{"formula": "MgZr₈ intermetallic", "sg": "Cmcm", "case": "(331) face", "xc": "PBEsol", "work function [eV]": 3.87}
{"formula": "LiCuAl2Te4", "sg": "I-4", "case": "(100) surface", "xc": "the study of adsorption in HSE06 (starting from r2SCAN's structures)", "adsorption energy of CO by HSE06 [eV]": -0.48}